DFT results

| compound | system | theory | remark | result |
|---|---|---|---|---|
| decomposition of adsorbed CH2C(C)O to adsorbed CH2 and adsorbed CCO on the Ru(10-11) surface | - | harmonic transition-state theory on rev-vdW-DF2 | this method missed its lab check on barriers | log10 of the forward rate constant in s⁻¹ at 200 °C 7.8; log10 of the forward rate constant in s⁻¹ at 300 °C 9.0; log10 of the forward rate constant in s⁻¹ at 400 °C 9.8; log10(k_rev/s⁻¹) at 300 °C, per site at unit coverages 4.2 |
| Ce-substituted Pca2₁ Hf0.5Zr0.5O2, 6.25% of cation sites | (001)-oriented film at -2% biaxial strain, single Hf15Zr15Ce2O64 special quasirandom structure | r2SCAN+rVV10 | - | CN_eff(Ce) 6.7; mean bond length around Ce 2.246 Å; CN_eff(Hf) 6.8; mean bond length around Hf 2.120 Å; CN_eff(Zr) 6.8; mean bond length around Zr 2.131 Å |
| initially bare TiN(100), then modified (added F: 22.4 per nm²) | recoil ejection of F from the surface, kick along the outward normal to the F atom, which has 1 F-Ti bond to the surface and is outermost, 0.71 nm² cell at 0 K | r2SCAN molecular dynamics | not checked against measurements; from the kinematics of one elastic head-on hit from behind, so not a sputtering threshold | incident He ion energy E_i at which T_max reaches the recoil threshold 10.0 eV; incident Ne ion energy E_i at which T_max reaches the recoil threshold 5.78 eV; incident Ar ion energy E_i at which T_max reaches the recoil threshold 6.61 eV; incident Kr ion energy E_i at which T_max reaches the recoil threshold 9.58 eV; incident Xe ion energy E_i at which T_max reaches the recoil threshold 13.1 eV; electron energy E_e required to produce the threshold recoil in a head-on elastic collision 47.7 keV |
| a-Al2O3 (7.2 OH/nm²) after the reaction O-H* + Mo(NMe2)4 → O-Mo(NMe2)3* + HNMe2 | reaction Mo(NMe2)3* + H2 → MoH(NMe2)2* + HNMe2, supercell area 1.11 nm², p_gas = 10 Pa | transition-state theory on ωB97M-V//r2SCAN+rVV10 | not checked against measurements; a spin crossing wasn't calculated; a structure isn't fully relaxed; its electronic state is in doubt; one patch of a glass that a learned potential made; the path was followed in a higher electronic state; the precursor's own reaction is doubtful; the slab has a lower form | Arrhenius activation energy of the surface reaction starting from the adsorbed state at 250 °C 0.92 eV; log10(k/s⁻¹) from the adsorbed state at 250 °C 2.7 |
| wz-GaN:Li,Zr with 2.08% Li and 4.17% Zr as percentages of all cation sites | zero external stress, single Ga45Zr2LiN48 SQS cell, lowest-lying free (unconstrained) switching path found, 48-f.u. cell | DFT (r2SCAN) | not checked against measurements | ferroelectric switching barrier 104.2 meV per formula unit |
| surface reaction CCCCC_ads → CCC_ads + C2_ads on tetragonal WSi2(112), Si termination | - | rev-vdW-DF2 | - | transition-state C–C bond length for the bond being broken 2.35 Å; absolute value of the transition-state imaginary frequency, frozen slab 271 cm^-1; Q_ads^TS (Bader, net) -5.30 e; ZPVE correction to the forward barrier height -0.10 eV |
| amorphous InGaZnO4 (cooled at 3 K/ps) | O atom (bonded to 2 Ga and 1 Zn; 2.58 Å from the defect) at an O vacancy holding one H (charge -1; as H on metal; the missing O was bonded to 2 Ga and 1 Zn; nearest metals Ga at 1.6 Å, Zn at 1.7 Å, Ga at 2.1 Å, Ga at 3.1 Å and Zn at 3.5 Å) | LAK on r2SCAN geometries | such values missed their lab check; a learned potential made the glass; it may ionize in a larger cell; metals trap two of the electrons, and in HSE06 such forms are almost never as stable as charge +1 | ¹⁷O quadrupole coupling constant (C_Q) 4.49 MHz |
| gas-phase ion-pair formation e⁻ + Si(CH2SiMe3)Cl3 → Si(CH2SiMe3)Cl2⁺ + Cl⁻ + e⁻ | - | B2GP-PLYP-D3(BJ)//ωB97X-D3(BJ) | not checked against measurements | thermochemical threshold E_th(0 K) 7.88 eV |
| CH4 on 1 ML H-capped Si(111) (one H atop each top Si) | coverage 0.87 × 10¹⁴ cm⁻², molecular state | r2SCAN+rVV10 | - | net charge of the adsorbed species by Bader partitioning -0.01 e; shift in the local vacuum level above the surface upon adsorption -0.02 eV |
| dissociation of adsorbed CH3CHCHC into adsorbed CH3CCHC and H on Ni/Si-terminated NiSi(010) (b < a < c setting) | - | optB88-vdW//rev-vdW-DF2 | not checked against measurements | reaction energy for separately adsorbed reactants and products 0.12 eV |
| an isolated pair of neutral Li and Cl atoms | lowest electronic state found, relative to the separate atoms | scalar-relativistic ωB97M-V | not checked against measurements | interaction energy at a separation of 0.25 Å 856.6 eV; interaction energy at a separation of 0.3 Å 597.7 eV; interaction energy at a separation of 0.35 Å 424.9 eV; interaction energy at a separation of 0.4 Å 306.3 eV; interaction energy at a separation of 0.45 Å 224.0 eV; interaction energy at a separation of 0.5 Å 166.5 eV |
| a-SiO2 slab with 4.1 surface OH per nm² | reaction O-[C3H9Si]* + MoF6 → O-MoF5* + [C3H9Si]F at a full inhibitor layer of (dimethylamino)trimethylsilane (bound by SiMe3(NMe2) + H* → SiC3H9* + C2H7N; 2.8 per nm²), less one molecule per cell,, supercell area 1.45 nm², p_gas = 10 Pa | transition-state theory on r2SCAN+rVV10 | not checked against measurements; an unconfirmed saddle; one patch of a glass that a learned potential made; the separated products may be too high; the slab has a lower form; with estimated vibrations | log10 of the net turnover frequency in s⁻¹ at 250 °C, neglecting competing reactions -10.8; log10 of the net turnover frequency in s⁻¹ at 400 °C, neglecting competing reactions -8.5; log10 of the net turnover frequency in s⁻¹ at 550 °C, neglecting competing reactions -6.9 |